formula, space group, method, remark, result
CaAsO2Cl, P21/m, DFT (PBEsol), -, hole effective mass m_h* harmonically averaged over directions 1.294 mₑ
CdTe3Zn2, Cmc2_1, r2SCAN+D3(BJ)-ATM, -, hole effective mass m_h* harmonically averaged over directions 0.271 mₑ
FGeLaN2, Cmcm, vdW-DF-C09, -, hole effective mass m_h* harmonically averaged over directions 0.908 mₑ
Cd3MgS3Se, Pm, DFT (r2SCAN), -, hole effective mass m_h* harmonically averaged over directions 0.451 mₑ
FeLiO6SnZr, R3, PBEsol+SOC, not the ground state; doubtful, hole effective mass m_h* harmonically averaged over directions 2.438 mₑ
LiSrP, P4/nmm, r2SCAN+SOC, -, hole effective mass m_h* harmonically averaged over directions 0.369 mₑ
Ge2MgPb2S5, R3m, optB86b-vdW, doubtful: the gap is so narrow that the bands may be inverted, hole effective mass m_h* harmonically averaged over directions 0.181 mₑ
Ba2LiO4Sc, P4/mmm, DFT (PBEsol), -, hole effective mass m_h* harmonically averaged over directions 0.919 mₑ; Hill shear modulus 26.35 GPa; Young's modulus E in the Hill approximation 71.27 GPa; elastic tensor component C11 182.5 GPa; elastic tensor component C12 45.89 GPa
CaSn2SrTe4, P2/m, vdW-DF2, -, hole effective mass m_h* harmonically averaged over directions 0.284 mₑ
Ga4S4SeTe, Imm2, mBJ, doubtful, hole effective mass m_h* harmonically averaged over directions 2.843 mₑ
Al4Bi3Sb, P-43m, rSCAN, -, hole effective mass m_h* harmonically averaged over directions 0.069 mₑ
KS2Sc, P-3m1, rMS-RPBEl, -, hole effective mass m_h* harmonically averaged over directions 0.557 mₑ
CdGeSe4Zn, I-4, DFT (r2SCAN), doubtful, hole effective mass m_h* harmonically averaged over directions 0.351 mₑ
BaCa2O4Sr, Cmmm, TPSS, -, hole effective mass m_h* harmonically averaged over directions 1.088 mₑ
InGa4P5, R3m, SOGGA, -, hole effective mass m_h* harmonically averaged over directions 0.261 mₑ
Sn2TiO4, P-3m1, DFT (PBEsol), -, hole effective mass m_h* harmonically averaged over directions 1.590 mₑ; Hill shear modulus 25.91 GPa; Young's modulus E in the Hill approximation 70.02 GPa; elastic tensor component C11 88.17 GPa; elastic tensor component C12 54.22 GPa
As2Ca3La3PS3, Cm, DFT (LDA), -, hole effective mass m_h* harmonically averaged over directions 0.546 mₑ
ScGaAl2N4, P3m1, DFT (r2SCAN), -, hole effective mass m_h* harmonically averaged over directions 0.841 mₑ
Rb2Li2ZrTe4, C222, DFT (LDA), -, hole effective mass m_h* harmonically averaged over directions 0.545 mₑ
AgLaSeSrTe2, Cmcm, DFT (LDA), -, hole effective mass m_h* harmonically averaged over directions 0.485 mₑ
AsCs2PSr2, P4mm, DFT (r2SCAN), -, hole effective mass m_h* harmonically averaged over directions 1.055 mₑ
Cs2AsOF5, I4mm, HLE17, doubtful, hole effective mass m_h* harmonically averaged over directions 5.051 mₑ
F2H4K3Na3, Cm, hybrid DFT (HSE06), -, hole effective mass m_h* harmonically averaged over directions 4.907 mₑ
In3GaAlSb5, Cm, TM, doubtful: the cell isn't fully relaxed, hole effective mass m_h* harmonically averaged over directions 0.072 mₑ
CdCu2S2SnTe2, C2, DFT (r2SCAN), doubtful: the gap is so narrow that the bands may be inverted, hole effective mass m_h* harmonically averaged over directions 0.396 mₑ
Ag2AsBaCaP, C2/m, HISS+SOC, -, hole effective mass m_h* harmonically averaged over directions 0.126 mₑ; ΔE_mix vs. P-3m1 BaCaAg2As2 and P-3m1 BaCaAg2P2 1.931 meV per atom
AsAuKRb, P2_1/m, rev-vdW-DF2, doubtful, hole effective mass m_h* harmonically averaged over directions 1.528 mₑ
F6SrTi, Fm-3m, DFT (PBEsol), doubtful, hole effective mass m_h* harmonically averaged over directions 6.243 mₑ
CaMg5Sb4, P-3m1, DFT (r2SCAN), -, hole effective mass m_h* harmonically averaged over directions 0.237 mₑ
AgAlGa4Te8, P-42m, DFT (r2SCAN), -, hole effective mass m_h* harmonically averaged over directions 0.673 mₑ
BiSeI, P63mc, r2SCAN+D3(BJ), -, hole effective mass m_h* harmonically averaged over directions 1.163 mₑ
Cs3Li3P2, R-3m, DFT (PBEsol), doubtful, hole effective mass m_h* harmonically averaged over directions 2.243 mₑ